Computed values

Calculations on Ba2YBiO6 (space group R-3) with r²SCAN yield a theoretical density of 7.00 g/cm³.
With r²SCAN, we obtain for Co3Pt5 (space group Cmmm) a theoretical density of 17.1 g/cm³.
With r²SCAN, we obtain for BaAu4Ge3 (space group P4/mmm) a theoretical density of 11 g/cm³.
With r²SCAN, we obtain for SrPdAuSn2 (space group P4/nmm) a theoretical density of 8.66 g/cm³.
With r²SCAN, we obtain for Ba4Sr3Au (space group P4/mmm) a theoretical density of 3.95 g/cm³.
Calculations on La6RuIn2 (space group P-62m) with r²SCAN yield a theoretical density of 6.74 g/cm³.
With r²SCAN, we obtain for DyTc2 (space group P6_3/mmc) (remark: elastically unstable) a theoretical density of 10.9 g/cm³.
Calculations on Ba3ScTi2O8 (space group P-3m1) with r2SCAN+U yield a theoretical density of 5.08 g/cm³.
Calculations on Ti4VPd3 (space group P4/mmm) with r²SCAN yield a theoretical density of 7.55 g/cm³.
Calculations on Ga6Al7 (space group C2/m) with r²SCAN yield a theoretical density of 4.42 g/cm³.
With r²SCAN, we obtain for Ta4VMn5 (space group P4/mmm) a theoretical density of 12.4 g/cm³.
With r²SCAN, we obtain for KNd(CO3)2 (space group Pmn2_1) a theoretical density of 3.73 g/cm³.
Calculations on Li2U3V2O15 (space group I4_1/amd) with r²SCAN yield a theoretical density of 5.32 g/cm³.
Calculations on Ba2YbReO6 (space group Fm-3m) with r²SCAN yield a theoretical density of 8.36 g/cm³.
With r²SCAN, we obtain for Ba2AgGa3Ge4 (space group P-4m2) a theoretical density of 6.41 g/cm³.
With r²SCAN, we obtain for Ti2Nb5 (space group I4/mmm) a theoretical density of 7.44 g/cm³.